First-principles data

[LAK on r²SCAN geometries] non-crystalline Ga2O3, O atom (bonded to 3 Ga; 3.10 Å from the defect) at an O vacancy (charge +2; the missing O was bonded to 3 Ga; nearest metals Ga at 2.2 Å, Ga at 2.5 Å, Ga at 2.5 Å, Ga at 3.0 Å and Ga at 3.6 Å) (remark: such values missed their lab check; a learned potential made the glass): NQCC C_Q for ¹⁷O = 4.20 MHz
[HSE06 on r²SCAN geometries] a-InGaZnO (In:Ga:Zn = 5:1:3), H atom (neighbours Zn at 1.62 Å (which has 3 O), In at 2.00 Å (5 O), In at 2.44 Å (5 O); nearest O at 2.58 and 2.67 Å) at an O vacancy holding one H (charge +1; as H on metal; the missing O was bonded to 3 In and 1 Zn; nearest metals Zn at 1.9 Å, In at 2.1 Å, In at 2.2 Å, In at 2.8 Å and Zn at 3.0 Å) (remark: such values missed their lab check, which had only other elements; a learned potential made the glass): ²H quadrupole coupling constant C_Q = 0.054 MHz, η (EFG) = 0.48
[DD-PBE0 on HSE06 geometries] bixbyite In2O3 [Ia-3, no. 206], vanadium incorporated on the In sublattice, charge 0, spin 1, on the In site with 6 O at a mean 2.19 Å, about C2 symmetry, nucleus: O with 1 V at 2.07 Å and 3 In at 2.17 to 2.25 Å, 2.07 Å from the atom with the most spin, mean of 2 alike: ¹⁷O hyperfine coupling (Axx + Ayy + Azz)/3 = 2.07 MHz, electron–nuclear dipolar coupling constant T for ¹⁷O (A∥ = A_iso + 2T) = 1.08 MHz, electric quadrupole interaction constant eQV_zz/h of O-17 = 1.87 MHz, atomic spin population (Voronoi partitioning) = 0.008 electrons
[transition-state theory on RPBE with r²SCAN+rVV10's prefactor] S adatom on W(110) (remark: the same calculation in r2SCAN+rVV10 missed its lab check on barriers): adatom hop rate per path along the easy diffusion direction at 25 °C = 92 s⁻¹, adatom hop rate per path along the easy diffusion direction at 100 °C = 10000 s⁻¹, adatom hop rate per path along the easy diffusion direction at 250 °C = 2.3e+06 s⁻¹, adatom hop rate per path along the easy diffusion direction at 400 °C = 4.7e+07 s⁻¹
[r²SCAN+rVV10] amorphous SiO2 of ordinary density, built by bond switching, reaction Si-O + HCl → Si-Cl + H-O of one molecule with one Si-O bond, at one 1.64 Å bond picked for a low transition state, with the attacked Si bonded to 4 O, and the leaving O to 2 Si at an angle of 113° to the bond, before the molecule comes (remark: the glass is a bond-switching model): Bader atomic charge Q of the attacked silicon centre = 3.25 e, Bader charge on the leaving O atom = -1.63 e
[r2SCAN] alpha-Al2O3 [R-3c], Au migration by the interstitial mechanism, path: the lowest for long-range travel, charge +1 (remark: not checked against measurements): ΔP_min, lowest principal value of the transition-state elastic dipole tensor less the orientational average of the ground-state one (P > 0 for expansion) = -10.1 eV, middle principal value of the elastic dipole difference between the transition state and the orientational average of the ground state, positive for expansion = -1.0 eV, highest principal value of the activation elastic dipole tensor (saddle point minus orientation-averaged ground state, positive for expansion) = 10.7 eV
[r²SCAN+rVV10//rev-vdW-DF2] Al(N(CH3)2)2 adsorbed on Al/Cu-terminated η2-CuAl(001) (axes b < c < a) (remark: the same calculation in rev-vdW-DF2 missed its lab check): formation energy relative to Al(s), CH4(g), NH3(g) and H2(g) = 1.24 eV
[rev-vdW-DF2] reaction Al(Me-amd)(C2H5)2* → Al(Me-amd)(C2H5)* + C2H5* on Al-terminated NiAl(100), Me-amd: N,N'-dimethylacetamidinate (remark: this method puts whole depositions too far uphill; a bond is so stretched that an adsorbate may be little more than its pieces): surface reaction energy ΔE, each adsorbate in its own cell = -0.61 eV